Ru(cymene)(chd) adsorbed on Ru(10-15) (chd: 1,3-cyclohexadiene, cymene: p-cymene) was studied in rev-vdW-DF2 (remark: this method missed its lab check on binding energies), where its harmonic free energy of adsorption at 10 Pa (200 °C) equals -4.28 eV, its harmonic free energy of adsorption at 10 Pa (300 °C) equals -3.97 eV and its harmonic free energy of adsorption at 10 Pa (400 °C) equals -3.66 eV.
C3Lu2Mo2 (C2/m, #12) (crystal structure from r²SCAN, cell edges b, c, a in order of increasing length) was studied in r2SCAN + SOC + Boltzmann transport with a constant mean free path (remark: not checked against measurements), where its transverse orbital magnetoresistance Δρ/ρ (averaged over three axes, with field times mean free path at 100 T nm) equals 1.9 %, its transverse orbital magnetoresistance Δρ/ρ (averaged over three axes, with field times mean free path at 1000 T nm) equals 66 %, its longitudinal orbital magnetoresistance Δρ/ρ (averaged over three axes, with field times mean free path at 100 T nm) equals 0.83 % and its longitudinal orbital magnetoresistance Δρ/ρ (averaged over three axes, with field times mean free path at 1000 T nm) equals 26 %.
(Al, Nb) co-doped SrHfO3 perovskite (1 Al and 1 Nb on Hf sites per 8 f.u.) (lowest-energy configuration found, zero stress, space group P-1, pseudocubic axes with a ≤ b ≤ c) was studied in PBEsol on r2SCAN+rVV10 geometries (remark: this method missed its lab check), where its optical permittivity along a equals 4.54, its optical permittivity along b equals 4.53 and its optical permittivity along c equals 4.54.
Within RPBE//rev-vdW-DF2, the reaction SiBrI* → SiBr* + I* on Si-terminated TaSi2(10-12) is found to have an activation barrier from the adsorbed reactant of 0.05 eV.